Calculated properties

With DFT-PBEsol, we obtain for KAg4NBr2 (space group R-3m) an average volume per atom of 22 A^3/atom.
With DFT-r2SCAN, we obtain for Cs3RbBr4 (space group Cmmm) an average volume per atom of 47 A^3/atom.
With DFT-PBEsol, we obtain for Li₄Cs₂Br₅Cl (space group #121) (under 1.5 GPa pressure) an average volume per atom of 26 A^3/atom.
With DFT-PBEsol, we obtain for ZrCaGeO₅ (space group #15) ((001)-plane biaxial strain: -1.6%) an average volume per atom of 13 A^3/atom.
Calculations on Ge2Si3C2 (space group R3m) (at 2 GPa) with DFT-r2SCAN yield an average volume per atom of 15 A^3/atom.
With DFT (LDA), we obtain for inverse perovskite SnSr₃O an average volume per atom of 25 A^3/atom.
With LAK, we obtain for KNCO (space group R3m) an average volume per atom of 19 A^3/atom.
With MACE-MPA-0 (machine-learned potential), we obtain for dihafnium sulfide (space group #194) ((0001)-plane biaxial strain: +0.75%) an average volume per atom of 20 A^3/atom.